Computed values

Q: What does CCSD(T)//ωB97X-D3(BJ) give for the gas-phase ion-pair formation e⁻ + NiOCl → NiCl⁺ + O⁻ + e⁻ (remark: not checked against measurements; some of this molecule's thresholds have a large triples correction)?
A: The thermochemical threshold energy at 0 K is 11.61 eV.

Task: estimate the ωB97M-V//ωB97X-D3(BJ) result for the gas-phase dissociative ionization e⁻ + Ti(NMe2)(OH) → Ti(NMe2)⁺ + OH + 2 e⁻ (remark: not checked against measurements).
Answer: thermochemical threshold energy at 0 K 11.03 eV

Q: What does CCSD(T)//ωB97X-D3(BJ) give for the gas-phase ion-pair formation e⁻ + BH2(NEt2) → BH(NEt2)⁺ + H⁻ + e⁻ (remark: not checked against measurements)?
A: The thermochemical threshold energy at 0 K is 9.87 eV.

Task: estimate the B2GP-PLYP-D3(BJ)//ωB97X-D3(BJ) result for the gas-phase dissociative electron attachment e⁻ + BHEt → BH + C2H5⁻ (remark: not checked against measurements).
Answer: thermochemical threshold energy at 0 K 3.83 eV

Q: What does B2GP-PLYP-D3(BJ)//ωB97X-D3(BJ) give for the gas-phase ion-pair formation e⁻ + GaMe(nPr) → Ga(nPr)⁺ + CH3⁻ + e⁻ (remark: not checked against measurements)?
A: The thermochemical threshold energy at 0 K is 8.71 eV.

Task: estimate the ωB97M-V//ωB97X-D3(BJ) result for the gas-phase dissociative electron attachment e⁻ + Ru(acac)(CO)2 → Ru(CO)2 + acac⁻ (acac: acetylacetonato) (remark: not checked against measurements).
Answer: thermochemical threshold energy at 0 K 1.69 eV

Q: What does B2GP-PLYP-D3(BJ)//ωB97X-D3(BJ) give for the formation of [SiH$_{3}$]⁻ and rearranged [Sc(SiH$_{3}$)$_{2}$]⁺ from Sc(SiH$_{3}$)$_{3}$(g) by an electron-impact ion-pair process (remark: not checked against measurements)?
A: The thermochemical threshold energy at 0 K is 7.24 eV.

Q: What does CCSD(T)//ωB97X-D3(BJ) give for the gas-phase reaction e + Sb(CF$_{3}$)Cl$_{2}$ → CF$_{3}$⁺ + SbCl$_{2}$ + 2e (remark: not checked against measurements)?
A: The thermochemical threshold energy at 0 K is 11.33 eV.

Task: estimate the B2GP-PLYP-D3(BJ)//ωB97X-D3(BJ) result for the gas-phase ion-pair formation e⁻ + Et2S → CH3CH2S⁻ + C2H5⁺ + e⁻ (parent molecule: diethyl sulfide) (remark: not checked against measurements).
Answer: thermochemical threshold energy at 0 K 9.22 eV

Q: What does PBE0-D3(BJ)//ωB97X-D3(BJ) give for the gas-phase dissociative electron attachment e⁻ + SiMe2(NH2) → SiMe2⁻ + NH2 (remark: not checked against measurements)?
A: The thermochemical threshold energy at 0 K is 2.99 eV.

Task: estimate the CCSD(T)//ωB97X-D3(BJ) result for the gas-phase dissociative electron attachment e⁻ + AlMe2(OMe) → AlMe2 + OCH3⁻ (remark: not checked against measurements).
Answer: thermochemical threshold energy at 0 K 3.55 eV

Task: estimate the r²SCAN-D4//ωB97X-D3(BJ) result for the gas-phase dissociative electron attachment e⁻ + VO2Cl → VO2 + Cl⁻ (remark: not checked against measurements).
Answer: thermochemical threshold energy at 0 K 0.91 eV